Compound & Symmetry & Theory & Result \\
\hline
GaZn$_{3}$Pt$_{6}$ & P2$_{1}$/m & DFT (r2SCAN) & theoretical E$_{g}$ 0.00 eV \\
AgCu$_{3}$ & C2/m & DFT (r2SCAN) & mean atoms-in-molecules (AIM) basin volume for Cu 12.2 Å^3; mean atoms-in-molecules (AIM) basin volume for Ag 15.5 Å^3 \\
Ag3I2Br2 & P-1 & r²SCAN+rVV10 & cell volume per atom 27.7 Å^3/atom \\
PuS2Cl2 & C2/m & r²SCAN+rVV10 & electron effective mass for density of states calculations 25 m_0; N$_{c}$ at 300 K 3.2e+21 cm⁻³; ΔE to next CB (same spin) 0.13 eV; hole mass 6.1 m_0; intralayer hole effective mass 12 m_0; hole DOS mass m$_{dh}$ 9.3 m_0 \\
Rh$_{7}$Tb$_{4}$Sb$_{6}$ & Im$\bar{3}$m & DFT (r2SCAN) & R at λ = 450 nm 43 %; R at λ = 550 nm 49 %; R at λ = 633 nm 55 %; R at λ = 650 nm 55 % \\
FeMgBiO$_{5}$ & P2$_{1}$/c & r²SCAN+U & absolute local spin moment on Fe including SOC 3.85 μ_B \\
PrAgAl$_{2}$ & #166 & DFT (r2SCAN) & Pr 5d electron count per atom (filled states) 2.4; barycentre of the filled part of the Pr 5d band referenced to the Fermi energy -1.83 eV; Ag 4d electron count per atom (filled states) 9.7; barycentre of the filled part of the Ag 4d band referenced to the Fermi energy -5.50 eV; Al 3p electron count per atom (filled states) 2.3; barycentre of the filled part of the Al 3p band referenced to the Fermi energy -2.82 eV \\
Sb4Te3Se3 & Cm & r²SCAN+rVV10 & Sb 5s electron count per atom (filled states) 1.9; occupied Sb 5s band centre relative to the VBM -8.96 eV; Sb 5p electron count per atom (filled states) 2.6; Te 5s electron count per atom (filled states) 1.9; occupied Te 5s band centre relative to the VBM -11.37 eV; Te 5p electron count per atom (filled states) 4.2 \\
KFeHBP2O9 & P-1 & r²SCAN+U & K 3p electron count per atom (filled states) 6.0; occupied K 3p band centre relative to the VBM -10.78 eV; Fe 3d electron count per atom (filled states) 5.6; occupied Fe 3d band centre relative to the VBM -5.59 eV; H 1s electron count per atom (filled states) 0.3; occupied H 1s band centre relative to the VBM -6.62 eV \\
Bi$_{3}$Au$_{4}$Pd$_{2}$ & C2/m & DFT (r2SCAN) & theoretical E$_{g}$ 0.00 eV \\
AgAu2Sn4 & C2/m & DFT (r2SCAN) & interband imaginary permittivity ε″ at 3 eV 9.1; interband imaginary permittivity ε″ at 5 eV 3.6 \\
SnIn$_{9}$Ca$_{2}$ & P4/mmm & DFT (r2SCAN) & interband imaginary permittivity ε″ at 0.5 eV 188; interband imaginary permittivity ε″ at 0.75 eV 132; interband imaginary permittivity ε″ at 1 eV 88; interband imaginary permittivity ε″ at 1.25 eV 56; interband imaginary permittivity ε″ at 1.5 eV 36; interband imaginary permittivity ε″ at 2 eV 15 \\